Simulation summary

According to r2SCAN+rVV10, tetragonal BaTe₃ in P-42₁m has a crystal density of 6.14 g/cc, an energy relative to competing phases of -9 meV per atom and an E_coh of 3.49 eV per atom.

According to r2SCAN, NaCl-type CaSe has a crystal density of 3.79 g/cc, an energy relative to competing phases of -388 meV per atom and an E_coh of 4.64 eV per atom. In experiments on CaSe (Fm-3m), the density is 3.8 g/cm³ and the cohesive energy is 776 kJ/mol (heats of formation).